DFT results

When Ca3SeO6 (R-3) is calculated with HSE06, the calculated minimum direct band gap is 5.20 eV.
When Sr2V3O9 (Cc) is calculated with r2SCAN, the maximum local magnetic moment is 0.68 Bohr magnetons, the magnetisation μ_0M is 0.00 T and the energy change from FM to the most stable non-FM ordering is -6 meV per magnetic atom.